DFT results

Formula; System; Functional; Remark; Result
pristine Si0.5Ge0.5(100) in the p(2×2) asymmetric-dimer configuration; one impact of a neutral 5 eV H atom, incident along the normal, aimed at a point 0.1 Å from the highest Si atom, on a line that passes 0.10 Å from Si 0.9 Å below the top and 1.97 Å from Ge 3.1 Å below the top, slab at 0 K, depths below the host's highest atom, negative above it; r²SCAN molecular dynamics; one trajectory, not a mean; "slab KE at t = 11 fs 0.50 eV; slab KE at t = 13 fs 0.44 eV; slab KE at t = 54.2 fs 0.15 eV"
Ge(100)-(2×1) with Cl-saturated dimers (1 Cl on each dimer Ge); one impact of a neutral 25 eV Ar atom, incident along the normal, on a line that passes 0.90 Å from Cl 2.0 Å above the top and 0.65 Å from Ge at the top, slab at 0 K, depths below the host's highest atom, negative above it; r²SCAN molecular dynamics; one trajectory, not a mean; "slab KE at t = 1.2 fs 0.00 eV; slab KE at t = 7.1 fs 0.00 eV; slab KE at t = 13 fs 0.01 eV; slab KE at t = 19.3 fs 0.40 eV; slab KE at t = 25.1 fs 3.70 eV; slab KE at t = 26.9 fs 5.62 eV"
NH2/NH-bearing β-Si3N4(0001) (6.0 and 6.0 per nm² respectively) after 4.0 exchanges per nm² of NH2 for F; one impact of a neutral 25 eV Ar atom, incident along the normal, on a line that passes 1.43 Å from F 0.2 Å below the top and 1.64 Å from H 0.8 Å below the top, slab at 0 K, depths below the host's highest atom, negative above it; r²SCAN molecular dynamics; one trajectory, not a mean; "slab KE at t = 41.9 fs 11.78 eV; slab KE at t = 64.4 fs 6.01 eV; slab KE at t = 120.1 fs 8.14 eV; slab KE at t = 165.5 fs 10.19 eV; slab KE at t = 202.3 fs 6.31 eV; slab KE at t = 237 fs 7.09 eV"
rearranged form of amorphous SiO2 with F; one impact of a neutral 50 eV Ar atom, incident along the normal, on a line that passes 0.56 Å from F 1.4 Å below the top and 0.92 Å from Si 2.3 Å below the top, slab at 0 K, depths below the host's highest atom, negative above it; r²SCAN molecular dynamics; "one trajectory, not a mean; a learned potential made the glass"; "slab KE at t = 0.8 fs 0.00 eV; slab KE at t = 5 fs 0.00 eV; slab KE at t = 9.2 fs 0.04 eV; slab KE at t = 13.7 fs 2.33 eV; slab KE at t = 15.7 fs 7.67 eV; slab KE at t = 19.9 fs 24.63 eV"
isolated graphene monolayer; one impact of a neutral 25 eV Ar atom, incident along the normal, aimed at a point 0.1 Å from the middle of the widest gap between the top atoms, on a line that passes 1.32 Å from C at the top and 1.36 Å from C at the top, slab at 0 K, depths below the host's highest atom, negative above it; r²SCAN molecular dynamics; one trajectory, not a mean; "slab KE at t = 1.2 fs 0.00 eV; slab KE at t = 7.1 fs 0.00 eV; slab KE at t = 13.2 fs 0.11 eV; slab KE at t = 20.4 fs 2.39 eV; slab KE at t = 22.3 fs 3.81 eV; slab KE at t = 48 fs 11.33 eV"
fluorinated monoclinic HfO2(-111) surface with 18.3 F atoms per nm²; one impact of a neutral 50 eV Kr atom, incident along the normal, aimed at a point 0.1 Å from the highest Hf atom, on a line that passes 0.54 Å from F 1.8 Å above the top and 0.10 Å from Hf at the top, slab at 0 K, depths below the host's highest atom, negative above it; r²SCAN molecular dynamics; one trajectory, not a mean; "slab KE at t = 226.6 fs 12.10 eV; slab KE at t = 433.5 fs 10.29 eV"
clean TiN(100) surface; one impact of a neutral 5 eV F atom, incident along the normal, on a line that passes 1.08 Å from N at the top and 1.12 Å from Ti 0.2 Å below the top, slab at 0 K, depths below the host's highest atom, negative above it; r²SCAN molecular dynamics; "the total energy wasn't well conserved; one trajectory, not a mean"; "slab KE at t = 1 fs 0.00 eV; slab KE at t = 7.9 fs 0.11 eV; slab KE at t = 14.7 fs 0.51 eV; slab KE at t = 23.2 fs 2.07 eV; slab KE at t = 26.2 fs 3.35 eV; slab KE at t = 39 fs 2.90 eV"
1L-WSe2; one impact of a neutral 15 eV Ar atom, incident along the normal, on a line that passes 0.51 Å from Se at the top and 1.48 Å from W 1.7 Å below the top, slab at 0 K, depths below the host's highest atom, negative above it; r²SCAN molecular dynamics; one trajectory, not a mean; "slab KE at t = 56.8 fs 3.05 eV; slab KE at t = 71.9 fs 6.22 eV; slab KE at t = 86.4 fs 6.83 eV; slab KE at t = 100.4 fs 5.37 eV; slab KE at t = 114.4 fs 3.72 eV; slab KE at t = 155.1 fs 3.15 eV"
p(2×2)-reconstructed Si(100) (initially bare, buckled dimers) after an uptake of 13.5 Cl atoms nm⁻²; one impact of a neutral 25 eV Ar atom, incident along the normal, on a line that passes 1.76 Å from Cl 2.7 Å below the top and 1.50 Å from Si 7.7 Å below the top, slab at 0 K, depths below the host's highest atom, negative above it; r²SCAN molecular dynamics; one trajectory, not a mean; "slab KE at t = 1.2 fs 0.00 eV; slab KE at t = 7.1 fs 0.00 eV; slab KE at t = 13 fs 0.00 eV; slab KE at t = 19.1 fs 0.05 eV; slab KE at t = 25.3 fs 0.36 eV; slab KE at t = 31.7 fs 1.02 eV"
AlN(0001) fully capped at the top Al atoms by NH2 (three in four) and NH3 (one in four); one impact of a neutral 50 eV Ar atom, incident along the normal, on a line that passes 0.88 Å from H 0.5 Å above the top and 0.77 Å from H 0.3 Å above the top, slab at 0 K, depths below the host's highest atom, negative above it; r²SCAN molecular dynamics; one trajectory, not a mean; "slab KE at t = 27.8 fs 21.57 eV; slab KE at t = 38 fs 16.68 eV; slab KE at t = 64.9 fs 13.53 eV; slab KE at t = 136.7 fs 16.60 eV; slab KE at t = 182.7 fs 14.78 eV; slab KE at t = 210.2 fs 14.10 eV"
bare Cu(111); one impact of a neutral 50 eV Ar atom, incident along the normal, on a line that passes 1.39 Å from Cu at the top and 1.43 Å from Cu at the top, slab at 0 K, depths below the host's highest atom, negative above it; r²SCAN molecular dynamics; one trajectory, not a mean; "slab KE at t = 0.8 fs 0.00 eV; slab KE at t = 5 fs 0.00 eV; slab KE at t = 9.2 fs 0.00 eV; slab KE at t = 13.4 fs 0.01 eV; slab KE at t = 17.8 fs 0.13 eV; slab KE at t = 22.7 fs 2.72 eV"
bare W(110); one impact of a neutral 75 eV Ar atom, incident along the normal, aimed at a point 0.1 Å from the middle of the widest gap between the top atoms, on a line that passes 1.57 Å from W at the top and 1.73 Å from W at the top, slab at 0 K, depths below the host's highest atom, negative above it; r²SCAN molecular dynamics; one trajectory, not a mean; "slab KE at t = 22.2 fs 2.10 eV; slab KE at t = 26.7 fs 5.77 eV; slab KE at t = 31.5 fs 16.71 eV; slab KE at t = 74.8 fs 38.90 eV; slab KE at t = 183.5 fs 21.43 eV; slab KE at t = 248.4 fs 21.94 eV"
Mo(110)-(2×1)-O, 0.5 ML O in threefold hollow sites; one impact of a neutral 15 eV Ar atom, incident along the normal, aimed at a point 0.1 Å from the middle of the widest gap between the top atoms, on a line that passes 1.57 Å from Mo 0.1 Å below the top and 1.60 Å from Mo 0.1 Å below the top, slab at 0 K, depths below the host's highest atom, negative above it; r²SCAN molecular dynamics; one trajectory, not a mean; "slab KE at t = 57.1 fs 6.79 eV; slab KE at t = 78.1 fs 4.30 eV; slab KE at t = 96.1 fs 3.60 eV; slab KE at t = 111.1 fs 3.51 eV; slab KE at t = 126.1 fs 2.88 eV; slab KE at t = 141.1 fs 3.08 eV"
GaN(0001), with three Cl for every four top Ga atoms; one impact of a neutral 25 eV Ar atom, incident along the normal, on a line that passes 1.42 Å from Cl 1.8 Å above the top and 0.16 Å from Ga 0.1 Å below the top, slab at 0 K, depths below the host's highest atom, negative above it; r²SCAN molecular dynamics; one trajectory, not a mean; "slab KE at t = 227.9 fs 9.39 eV; slab KE at t = 438.4 fs 8.48 eV"
rearranged form of amorphous Al2O3 with F; one impact of a neutral 15 eV Ar atom, incident along the normal, aimed at a point 0.1 Å from the middle of the widest gap between the top atoms, on a line that passes 0.39 Å from Al 1.4 Å below the top and 1.55 Å from O 0.9 Å below the top, slab at 0 K, depths below the host's highest atom, negative above it; r²SCAN molecular dynamics; "one trajectory, not a mean; a learned potential made the glass"; "slab KE at t = 1.3 fs 0.00 eV; slab KE at t = 8.9 fs 0.00 eV; slab KE at t = 16.6 fs 0.01 eV; slab KE at t = 24.5 fs 0.20 eV; slab KE at t = 32.4 fs 3.09 eV; slab KE at t = 44.8 fs 7.97 eV"